According to r2SCAN shifted to the HSE06 gap, Ag2MgF4 (Cmmm, No. 65) has a refractive index at 589 nm (along a) of 1.69, a refractive index at 589 nm (along b) of 1.66 and a refractive index at 589 nm (along c) of 1.71.
According to r2SCAN meta-GGA, YSeS (P21/c, No. 14) has a volume of 21.6 Å³ per atom.
According to r2SCAN meta-GGA, Ba2Zn(P3O9)2(O2)5 (C2/c) has an electrons per atom (filled shells, O 2p) of 4.6 and a band centre from the valence band top (filled shells, O 2p) of -3.63 eV.
According to HSE06 hybrid DFT, CsMnICl2 (R-3m, No. 166) has a computed band gap of 4.06 eV.
At the r2SCAN meta-GGA level, Ba2Zn2In (Cmmm) shows a plasma frequency of 3.72 eV, a rms Fermi velocity of 5.26 ×10⁵ m/s, a resistivity times mean free path of 19.5 ×10⁻¹⁶ Ω m², a lowest plasma frequency of 2.43 eV, a highest plasma frequency of 4.23 eV and a resistivity times mean free path along best axis of 14.5 ×10⁻¹⁶ Ω m².
At the r2SCAN meta-GGA level, Nb2MnFe (Fm-3m, No. 225) shows a permittivity at 633 nm (ε1) of 6.6 and a permittivity at 633 nm (ε2) of 39.
At the HSE06 hybrid DFT level, NdAl3(BO3)4 (C2/c) (remark: 4f levels left out) shows a computed least direct gap of 6.90 eV.
At the r2SCAN meta-GGA level, Sr7Cu44As23 (Fm-3m, No. 225) shows a reflectance (450 nm) of 47 %, a reflectance (550 nm) of 44 %, a reflectance (633 nm) of 41 % and a reflectance (650 nm) of 40 %.